Computed values

With r2SCAN+rVV10, we obtain for the cubic ZrMo$_{2}$(111)/trigonal Ta$_{2}$C(0001) interface a work of separation of 6.31 J/m², a shortest distance across of 2.80 Å and a contact potential of -0.33 eV.

With r²SCAN, we obtain for Ta3Zr on amorphous HfO2 (remark: a learned potential made the glass; this method failed a lab check: effective work function on HfO₂) an effective work function of 3.549 eV.

Calculations on the tetragonal CuInS$_{2}$(110)/tetragonal Ga$_{2}$AsP(112) [zincblende (110)] interface, fit 2 with r2SCAN+rVV10 yield a work of separation of 1.54 J/m², a shortest distance across of 2.24 Å and an interface dipole of 0.04 eV.

With HSE06 with spin–orbit coupling, we obtain for the In$_{0.375}$Al$_{0.375}$Ga$_{0.25}$As/In$_{0.8125}$Ga$_{0.1875}$As$_{0.75}$P$_{0.25}$ heterojunction on a (110) InP substrate an electron barrier from the first layer into the second of -0.306 eV, a hole barrier from the first layer into the second of -0.134 eV, a calculated first layer's gap of 1.128 eV and a calculated second layer's gap of 0.688 eV.

Calculations on a hexagonal Ho(10-10)/tetragonal Ga$_{2}$AsP(001) [zincblende (100)] Schottky contact with r2SCAN+rVV10 with HSE06 band edges (remark: this method failed a lab check: a barrier's change between two metals on one substrate; 4f levels left out) yield an electron barrier of 0.84 eV and a hole barrier of 0.92 eV.

Calculations on amorphous Hf0.8Sr0.2O1.54N0.17 on GaN with r2SCAN with hybrid band edges (remark: a learned potential made the glass) yield a hole barrier of 0.24 eV.

With r2SCAN+rVV10 with HSE06 band edges, we obtain for a rhombohedral RbHoSe$_{2}$(10-14)/cubic GaSb(110) stack (remark: 4f levels left out) a valence offset (film less substrate) of -1.46 eV and a conduction offset (film less substrate) of 0.49 eV.

Calculations on F-43m YNiBi(100) on I-43m Ca4Al6O13(100) with r2SCAN+rVV10 with HSE06 band edges yield a valence offset (film less substrate) of 4.88 eV and a conduction offset (film less substrate) of -0.50 eV.

Calculations on a tetragonal VNi$_{3}$(112)/cubic GeTe(111) Schottky contact with r2SCAN+rVV10 with HSE06 band edges (remark: this method failed a lab check: a barrier's change between two metals on one substrate) yield an electron barrier of 0.05 eV and a hole barrier of 0.23 eV.

Calculations on the tetragonal FePt(001)/cubic MgAl$_{2}$O$_{4}$(110) interface with r2SCAN+rVV10 yield a shortest distance across of 2.01 Å and an interface dipole of 1.08 eV.

Calculations on V on InGaP2(001) with r2SCAN with HSE06 band edges (remark: this method failed a lab check: a barrier's change between two contacts on one III–V crystal; this method failed a lab check: a barrier's change between two nitrides or other such compounds on Si or Ge) yield an electron barrier of 0.91 eV and a hole barrier of 0.82 eV.

With a dielectric-dependent hybrid with spin–orbit coupling, we obtain for LaSc0.75Y0.25O3/LaInO3 on Ba0.5Pb0.5SnO3(001) (remark: this method failed a lab check: barrier for electrons) an electron barrier from the first layer into the second of -1.263 eV.